Computed values

formula  space group  system  functional  result
Cl6KPb2Rb  P4/mmm  -  DFT (LDA)  D_calc 3.761 g/cm^3; average nearest-neighbor distance 2.972 Å; lattice parameter a 5.490 Å; lattice constant c 11.01 Å; mean bond length between the K site and its 12 nearest neighbours 3.871 Å
Al2SeS  R3m  R3m order with 17% unlike pairs  PBE+D3(BJ)  D_calc 2.994 g/cm^3; average nearest-neighbor distance 2.382 Å; lattice parameter a 3.636 Å; lattice constant c 95.89 Å